According to HSE, SiTe [Cmc21] has a complexity factor of the electrons in HSE06 of 3.3, an electron mass in HSE06, in the lightest direction of 0.16 mₑ, an electron mass in HSE06, in the heaviest direction of 0.39 mₑ, a least vertical distance from the electrons' band to the next, near its edge, in HSE06 of 0.63 eV, an assured complexity factor of the electrons in HSE06 of 3.3 and an assured density-of-states mass of the electrons in HSE06 of 0.56 mₑ.
At the HSE level, rock-salt PbTe [Fm-3m] shows a complexity factor of the electrons in HSE06 of 5.3, an electron mass in HSE06, in the lightest direction of 0.05 mₑ, an electron mass in HSE06, in the heaviest direction of 0.05 mₑ, a least vertical distance from the electrons' band to the next, near its edge, in HSE06 of 1.33 eV, an assured complexity factor of the electrons in HSE06 of 5.3 and an assured density-of-states mass of the electrons in HSE06 of 0.14 mₑ.
According to HSE, monoclinic As1 Be2 P3 Sn2 [C2] has a complexity factor of the electrons in HSE06 of 3.5, an electron mass in HSE06, in the lightest direction of 0.25 mₑ, an electron mass in HSE06, in the heaviest direction of 2.40 mₑ, a least vertical distance from the electrons' band to the next, near its edge, in HSE06 of 0.05 eV, an assured complexity factor of the electrons in HSE06 of 3.5 and an assured density-of-states mass of the electrons in HSE06 of 0.81 mₑ.
According to HSE, cubic ordered In0.25Al0.75P [P-43m] has a complexity factor of the electrons in HSE06 of 2.6, an electron mass in HSE06, in the lightest direction of 0.44 mₑ, an electron mass in HSE06, in the heaviest direction of 0.44 mₑ, a least vertical distance from the electrons' band to the next, near its edge, in HSE06 of 0.01 eV, an assured complexity factor of the electrons in HSE06 of 2.6 and an assured density-of-states mass of the electrons in HSE06 of 0.83 mₑ.
According to HSE, MgB2O4 [C2/c] has a complexity factor of the electrons in HSE06 of 1, an electron mass in HSE06, in the lightest direction of 0.45 mₑ, an electron mass in HSE06, in the heaviest direction of 0.92 mₑ, a least vertical distance from the electrons' band to the next, near its edge, in HSE06 of 0.91 eV, an assured complexity factor of the electrons in HSE06 of 1 and an assured density-of-states mass of the electrons in HSE06 of 0.59 mₑ.
At the HSE level, orthorhombic Mg2 S1 Se2 Zn1 [Cmc2_1] shows a complexity factor of the electrons in HSE06 of 1, an electron mass in HSE06, in the lightest direction of 0.20 mₑ, an electron mass in HSE06, in the heaviest direction of 0.22 mₑ, a least vertical distance from the electrons' band to the next, near its edge, in HSE06 of 1.02 eV, an assured complexity factor of the electrons in HSE06 of 1 and an assured density-of-states mass of the electrons in HSE06 of 0.21 mₑ.
According to HSE, monoclinic Ba2 Ge1 Se2 Te2 [P2_1/m] has a complexity factor of the electrons in HSE06 of 3.9, an electron mass in HSE06, in the lightest direction of 0.28 mₑ, an electron mass in HSE06, in the heaviest direction of 11.21 mₑ, a least vertical distance from the electrons' band to the next, near its edge, in HSE06 of 0.31 eV, an assured complexity factor of the electrons in HSE06 of 3.9 and an assured density-of-states mass of the electrons in HSE06 of 1.48 mₑ.
According to HSE, K2NiF4-type barium orthostannate has a complexity factor of the electrons in HSE06 of 1, an electron mass in HSE06, in the lightest direction of 0.38 mₑ, an electron mass in HSE06, in the heaviest direction of 0.40 mₑ, a least vertical distance from the electrons' band to the next, near its edge, in HSE06 of 1.28 eV, an assured complexity factor of the electrons in HSE06 of 1 and an assured density-of-states mass of the electrons in HSE06 of 0.38 mₑ.